[r²SCAN] Y5Cu4In [P4/mmm]: resistivity–mean free path product along the worst axis = 18.7 ×10⁻¹⁶ Ω m²
[r²SCAN] Dy₂GeO₅ [C2/c]: average net Bader charge per Dy atom = 2.23 e, average net Bader charge per Ge atom = 2.44 e, average net Bader charge per O atom = -1.38 e
[HSE] GaCrSbO₆ [P4₂nm]: highest Cr on-site moment magnitude within atom-centered spheres = 1.73 μ_B
[HSE] PbVO2(SeO3)F [Pbca]: theoretical lowest direct bandgap = 4.05 eV, theoretical Eg (with SOC) = 4.00 eV, theoretical minimum direct band gap with spin-orbit coupling = 4.00 eV; vs observed: PbVO2(SeO3)F (orthorhombic): band gap 2.69 eV
[HSE] CaY₂VO₆ [P1]: theoretical electronic band gap = 3.07 eV
[r2SCAN+rVV10] Y₅Sb₄S [I4/m]: number of electrons in occupied 4d states per Y atom = 2.0, number of electrons in occupied 5s states per Sb atom = 1.5, mean energy of the filled antimony 5s states measured from the Fermi level = -9.68 eV, number of electrons in occupied 5p states per Sb atom = 3.9, mean energy of the filled antimony 5p states measured from the Fermi level = -2.80 eV, number of electrons in occupied 3p states per S atom = 4.8
[r²SCAN] La₄Co₃Al₁₆ [P4/mmm]: elastic shear modulus = 65.5 GPa, modulus of elasticity = 157 GPa, Poisson ratio = 0.20, calculated density = 4.44 g/cm³, K = 85.5 GPa, elastic anisotropy (universal index) = 0.07
[r2SCAN+rVV10] LaIn4SnS8 [R3m]: colour parameter L* = 56, redness (a*) = 3, b* value = -1, C* value in CIELAB color space = 3
[r²SCAN] TaNb₄Cu₄Si₄ [I4/m]: average net Bader charge per Ta atom = 0.66 e, average net Bader charge per Nb atom = 0.96 e, average net Bader charge per Cu atom = -0.28 e, average net Bader charge per Si atom = -0.84 e
[r2SCAN shifted to the HSE06 gap] Cs2YbF5 [C2/m]: lowest photon energy with direct absorption coefficient α_dir ≥ 1 μm⁻¹ = 6.64 eV, theoretical onset–gap separation (E_onset − E_gap) = 0.01 eV, lowest photon energy with direct absorption coefficient α_dir ≥ 10 μm⁻¹ = 9.66 eV, direct-transition absorption coefficient α(589 nm) = 0.00 per μm, theoretical maximum power conversion efficiency of a 0.5 μm thick solar cell from direct absorption = 0.0 %
[r²SCAN] NaGdRe₄O₁₆·4H₂O [P-4n2]: effective density of states in the valence band at 300 K = 1.3e+21 cm^-3, VB1–VB2 splitting in the spin channel of the VBM = 0.00 eV, ΔE to VB top of opposite spin = 0.00 eV
[r²SCAN] Mg₄RhCu [I422]: average QTAIM atomic volume of Mg = 8.3 Å^3, average QTAIM atomic volume of Rh = 45.1 Å^3, average QTAIM atomic volume of Cu = 29.1 Å^3
[r2SCAN+U shifted to the HSE06 gap] CeMn₂GaO₆ [R3]: no(589 nm) = 2.99, refractive index nc at 589 nm = 3.74
[r2SCAN+rVV10] Ba₆InN [C2/m]: DOS at EF = 0.55 per eV per atom
[r2SCAN+U+rVV10] eriochalcite (CuCl₂·2H₂O): net magnetic moment μ = 0.00 Bohr magnetons per atom
[r2SCAN+rVV10 shifted to the HSE06 gap] C₁₄H₁₄N₄ [P-1]: lowest photon energy with direct absorption coefficient α_dir ≥ 1 μm⁻¹ = 4.38 eV, theoretical onset–gap separation (E_onset − E_gap) = 0.07 eV, lowest photon energy with direct absorption coefficient α_dir ≥ 10 μm⁻¹ = 4.45 eV, direct-transition absorption coefficient α(589 nm) = 0.00 per μm, theoretical maximum power conversion efficiency of a 0.5 μm thick solar cell from direct absorption = 0.0 %
[r2SCAN shifted to the HSE06 gap] Ag₃RuO₄ [P4₁22]: theoretical onset–gap separation (E_onset − E_gap) = 0.10 eV, lowest photon energy with direct absorption coefficient α_dir ≥ 10 μm⁻¹ = 1.78 eV, direct-transition absorption coefficient α(589 nm) = 20 per μm, theoretical maximum power conversion efficiency of a 0.5 μm thick solar cell from direct absorption = 28.4 %
[r²SCAN] BaIr₂P₂ [P3₂21]: hull distance = 25 meV atom⁻¹, E_coh = 5.60 eV per atom, calculated density = 9.90 g/cm³, formation enthalpy with spin-orbit coupling = -0.964 eV per atom
[r²SCAN] InHfS₂ [R3m]: unsigned quadrupole coupling constant (QCC) of Hf = 423 MHz, highest Hf NQR frequency = 90.7 MHz
[r2SCAN+rVV10] Cs₂Gd₆N₂Te₇ [C2/m]: hole effective mass along the b axis = 0.16 m_0, hole eff. mass (10° from ab-plane normal) = 1.3 m_0, hole effective mass at 10° from the a axis = 2.4 m_0
[r²SCAN] La₂Pd₅Cu₂Ag [P4/mbm]: unsigned quadrupole coupling constant (QCC) of Cu = 42.8 MHz, highest Cu NQR frequency = 21.8 MHz, silver electric field gradient (Vzz) = -7.23 ×10²¹ V/m², EFG asymmetry (Ag) = 0.00
[r2SCAN+rVV10] C7H6BNO3 [P21/c]: electron eff. mass (21° off the (100) normal) = 2.2 m_0, electron m* (∥ b) = 6.3 m_0, effective electron mass at 7° to the [10−1] direction = 34 m_0
[r2SCAN+U] FeAlO(PO₄) [P2₁/c]: net magnetic moment μ = 0.00 Bohr magnetons per atom
[r2SCAN+U+rVV10] Cs₂MnICl₆ [I4/mmm]: electron density-of-states effective mass = 1.5 m_0, effective conduction band density of states (300 K) = 4.4e+19 cm^-3, energy distance to the next-lowest conduction band with the same spin orientation = 0.90 eV, hole effective mass = 1.2 m_0, hole DOS effective mass = 4.9 m_0, effective density of states in the valence band at 300 K = 2.7e+20 cm^-3
[r2SCAN+rVV10] Rb₃NaCe₃Se₈ [R-3m]: centre of gravity of the occupied Se 4p states with respect to the top of the valence band = -1.40 eV
[r2SCAN+rVV10] γ-NaAsSe₂ [Pc]: hull distance = 0.0 meV atom⁻¹, E_coh = 3.04 eV per atom, calculated density = 4.16 g/cm³
[r2SCAN+rVV10] Sr3Al2Sb4 [C2/c]: hull distance = 0.0 meV atom⁻¹, E_coh = 3.62 eV per atom, calculated density = 4.58 g/cm³, formation enthalpy with spin-orbit coupling = -0.893 eV per atom
[r²SCAN] SrAgAsO₄ [Imma]: number of electrons in occupied 2p states per O atom = 5.1, centre of gravity of the occupied O 2p states with respect to the top of the valence band = -2.97 eV
[r²SCAN] BaLaAu₃ [Cmcm]: barium electric field gradient (Vzz) = -2.18 ×10²¹ V/m², EFG asymmetry (Ba) = 0.67, unsigned quadrupole coupling constant (QCC) of Ba = 12.4 MHz, highest Ba NQR frequency = 6.67 MHz, lanthanum electric field gradient (Vzz) = 2.58 ×10²¹ V/m², EFG asymmetry (La) = 0.63
[HSE] C₈H₈O₃ [Cc]: theoretical electronic band gap = 4.20 eV
[r²SCAN] Nb3O7F [Pnma]: V/N = 14.1 Å³/atom
[r2SCAN+rVV10] BiPaTe4 [P2/m]: intralayer electron effective mass = 3.0 m_0, electron density-of-states effective mass = 6.5 m_0, effective conduction band density of states (300 K) = 4.1e+20 cm^-3, energy separation between the two lowest conduction bands = 0.03 eV, hole effective mass = 0.77 m_0, effective hole mass in the layer plane = 0.71 m_0